Computed values

* hafnon (hafnium orthosilicate), pair made of O-site F and O-site N, lowest-energy structure taken separately for each charge: hybrid DFT (HSE06) (remark: the pair may not be bound; not checked against measurements) change in formation energy at a hydrostatic volume change of -1.5% (charge +2, Fermi level at the valence band top) 79 meV, change in formation energy at a hydrostatic volume change of +1.5% (charge +2, Fermi level at the valence band top) -92 meV, change in formation energy at -2% biaxial strain in the (001) plane (charge +2, Fermi level at the valence band top) -8 meV, change in formation energy at +2% biaxial strain in the (001) plane (charge +2, Fermi level at the valence band top) -57 meV, change in formation energy at -1% strain under uniaxial stress along [100] in the most favourable orientation (charge +2, Fermi level at the valence band top) -6 meV, change in formation energy at +1% strain under uniaxial stress along [100] in the most favourable orientation (charge +2, Fermi level at the valence band top) -28 meV
* α-Al2O3 in R-3c, N on O's site next to Zr on Al's site, in its lowest form at each charge: hybrid DFT (HSE06) (remark: the supercell may bias an open shell's anisotropy; not checked against measurements) change in formation energy at a hydrostatic volume change of -1.5% (charge +1, Fermi level at the valence band top) 304 meV, change in formation energy at a hydrostatic volume change of +1.5% (charge +1, Fermi level at the valence band top) -295 meV, change in formation energy at -2% biaxial strain in the (001) plane (charge +1, Fermi level at the valence band top) 779 meV, change in formation energy at +2% biaxial strain in the (001) plane (charge +1, Fermi level at the valence band top) -531 meV, change in formation energy at -1% strain under uniaxial stress along [100] in the most favourable orientation (charge +1, Fermi level at the valence band top) 123 meV, change in formation energy at +1% strain under uniaxial stress along [100] in the most favourable orientation (charge +1, Fermi level at the valence band top) -113 meV
* zinc-blende CdTe in F-43m, Ge on Cd's site, in its lowest form at each charge: hybrid DFT (HSE06) (remark: not checked against measurements) change in formation energy at a hydrostatic volume change of -1.5% (charge +2, Fermi level at the valence band top) 20 meV, change in formation energy at a hydrostatic volume change of +1.5% (charge +2, Fermi level at the valence band top) -22 meV, change in formation energy at -2% biaxial strain in the (001) plane (charge +2, Fermi level at the valence band top) 127 meV, change in formation energy at +2% biaxial strain in the (001) plane (charge +2, Fermi level at the valence band top) 159 meV, change in formation energy at -1% strain under uniaxial stress along [110] (charge +2, Fermi level at the valence band top) 84 meV, change in formation energy at +1% strain under uniaxial stress along [110] (charge +2, Fermi level at the valence band top) 42 meV
* HfO2 in Pca21, Ta on Hf's site next to Y on Hf's site, in its lowest form at each charge: hybrid DFT (HSE06) (remark: the supercell may bias an open shell's anisotropy; not checked against measurements) change in formation energy at a hydrostatic volume change of -1.5% (charge +1, Fermi level at the valence band top) 82 meV, change in formation energy at a hydrostatic volume change of +1.5% (charge +1, Fermi level at the valence band top) -90 meV, change in formation energy at -2% biaxial strain in the (001) plane (charge +1, Fermi level at the valence band top) 125 meV, change in formation energy at +2% biaxial strain in the (001) plane (charge +1, Fermi level at the valence band top) -152 meV, change in formation energy at -1% strain under uniaxial stress along [100] (charge +1, Fermi level at the valence band top) -1 meV, change in formation energy at +1% strain under uniaxial stress along [100] (charge +1, Fermi level at the valence band top) -10 meV
* wurtzite beryllia in P63mc, No. 186, pair made of Be-site B and Be-site Li, lowest-energy structure taken separately for each charge: hybrid DFT (HSE06) (remark: the pair may not be bound; not checked against measurements) change in formation energy at a hydrostatic volume change of -1.5% (charge -2, Fermi level at the valence band top) 241 meV, change in formation energy at a hydrostatic volume change of +1.5% (charge -2, Fermi level at the valence band top) -243 meV, change in formation energy at -2% biaxial strain in the (001) plane (charge -2, Fermi level at the valence band top) 532 meV, change in formation energy at +2% biaxial strain in the (001) plane (charge -2, Fermi level at the valence band top) -820 meV, change in formation energy at -1% strain under uniaxial stress along [100] in the most favourable orientation (charge -2, Fermi level at the valence band top) 53 meV, change in formation energy at +1% strain under uniaxial stress along [100] in the most favourable orientation (charge -2, Fermi level at the valence band top) -194 meV
* magnesia, pair made of Mg-site Ga and Mg-site Na, lowest-energy structure taken separately for each charge: hybrid DFT (HSE06) (remark: the pair may not be bound; not checked against measurements) change in formation energy at a hydrostatic volume change of -1.5% (charge -2, Fermi level at the valence band top) 339 meV, change in formation energy at a hydrostatic volume change of +1.5% (charge -2, Fermi level at the valence band top) -333 meV, change in formation energy at -2% biaxial strain in the (001) plane in the most favourable orientation (charge -2, Fermi level at the valence band top) 524 meV, change in formation energy at +2% biaxial strain in the (001) plane in the most favourable orientation (charge -2, Fermi level at the valence band top) -649 meV, change in formation energy at -1% strain under uniaxial stress along [110] in the most favourable orientation (charge -2, Fermi level at the valence band top) 61 meV, change in formation energy at +1% strain under uniaxial stress along [110] in the most favourable orientation (charge -2, Fermi level at the valence band top) -254 meV
* cubic BAs in F-43m, As on B's site next to a vacancy of B, in its lowest form at each charge: hybrid DFT (HSE06) (remark: not checked against measurements) change in formation energy at a hydrostatic volume change of -1.5% (charge 0) 171 meV, change in formation energy at a hydrostatic volume change of +1.5% (charge 0) -175 meV, change in formation energy at -2% biaxial strain in the (001) plane in the most favourable orientation (charge 0) 180 meV, change in formation energy at +2% biaxial strain in the (001) plane in the most favourable orientation (charge 0) -478 meV, change in formation energy at -1% strain under uniaxial stress along [110] in the most favourable orientation (charge 0) 8 meV, change in formation energy at +1% strain under uniaxial stress along [110] in the most favourable orientation (charge 0) -137 meV
* wurtzite GaN in P63mc, Fe on Ga's site next to Si on Ga's site, in its lowest form at each charge: hybrid DFT (HSE06) (remark: not checked against measurements) change in formation energy at a hydrostatic volume change of -1.5% (charge +1, Fermi level at the valence band top) -80 meV, change in formation energy at a hydrostatic volume change of +1.5% (charge +1, Fermi level at the valence band top) 78 meV, change in formation energy at -2% biaxial strain in the (001) plane (charge +1, Fermi level at the valence band top) -86 meV, change in formation energy at +2% biaxial strain in the (001) plane (charge +1, Fermi level at the valence band top) 205 meV, change in formation energy at -1% strain under uniaxial stress along [100] in the most favourable orientation (charge +1, Fermi level at the valence band top) 19 meV, change in formation energy at +1% strain under uniaxial stress along [100] in the most favourable orientation (charge +1, Fermi level at the valence band top) 41 meV